Calculated properties

## the reaction SiBr2* → SiBr* + Br* on Si-terminated TiSi(210) (axes b < c < a)
harmonic transition-state theory on optB88-vdW//rev-vdW-DF2 results
remark: the same calculation in rev-vdW-DF2 missed its lab check on barriers
log10 of the rate constant of the forward reaction in s⁻¹ at 200 °C: 11.8
log10 of the rate constant of the forward reaction in s⁻¹ at 300 °C: 12.0
log10 of the rate constant of the forward reaction in s⁻¹ at 400 °C: 12.1
base-10 logarithm of the per-site reverse rate constant in s⁻¹ at 300 °C and unit coverages: 11.8
log₁₀ of the surface reaction probability per collision from the gas phase at 300 °C: 0.0

## Σ5 (210)[001] symmetric tilt grain boundary in rock-salt HfN
PBEsol results
remark: not checked against measurements
EGB: 1.952 J m⁻²

## cubic Y2O3 (space group Ia-3, no. 206), interstitial Pd atom (Pd_i)
DD-RSH-CAM results
nearest-neighbor Pd-O distance (charge state -3): 2.45 angstrom

## oxidation by aqueous H2O2 of the Si–Si bond in silicon modeled as a SiH(OH)2–SiH3 cluster, 1 M etchant, +3 explicit H2O, multi-step oxidation
LC-ωPBE-D3(BJ)/SMD//B3LYP-D4 results
remark: this method missed its lab check
Gibbs free energy of activation ΔG‡ at 25 °C for the greatest climb from the reactants or any previously reached minimum: 120.4 kJ/mol
log₁₀(k_TST/s⁻¹) per bond (25 °C, [etchant] = 1 M): -8.3